DFT results

When SrCdO2 (P4/mmm) is calculated with HSE06, the calculated bandgap is 1.31 eV.

We ran r²SCAN on Ba4SeTe3 (Pmmm) (-0.8% biaxial strain in the (001) plane) and found that its lowest optical-branch frequency at the BZ center (negative for an imaginary mode) is 42.81 cm^-1, its average electronic part of the relative permittivity is 5.225 and its polarization-averaged long-wavelength refractive index is 2.286.

We ran SevenNet-l3i5 (machine-learned potential) on Sr3InO (Pm-3m) and found that its B_0 is 38 GPa.

We ran HSE06 on Zr2TiRh (P4/mmm) and found that its DOS within ~0.2 eV of E_F is 0.937 states/eV per atom, its mean magnitude of the group velocity on the Fermi surface is 3.073 10⁵ m/s, its VRH shear modulus G is 51.20 GPa, its Hill-averaged Young's modulus is 136.4 GPa, its single-crystal elastic constant C11 is 201.0 GPa and its single-crystal elastic constant C12 is 114.2 GPa.

When SiSn (Fmmm) (+1.6% biaxial strain in the (010) plane) is calculated with r²SCAN, the unit-cell edge length a is 4.228 angstrom, the unit-cell parameter b is 9.827 angstrom, the lattice parameter c is 11.17 angstrom, the theoretical density is 4.202 g/cm^3, the average nearest-neighbor distance is 2.540 angstrom and the minimum first-shell coordination distance d_min of Si is 2.443 angstrom.

When AuAg (Pmmn) is calculated with EAM (force field), the volume per atom is 16.9 Å^3/atom.

We ran BEEF-vdW on Ag2CdHfSe2Te2 (Fmm2) and found that its E_f is -0.46 eV per atom.

When ordered Ta0.25Nb0.75Mo (Pmmm) (uniaxially strained by +1.6% along [010]) is calculated with PET-OMat-S (machine-learned potential), the volume per atom is 17.0 Å^3/atom.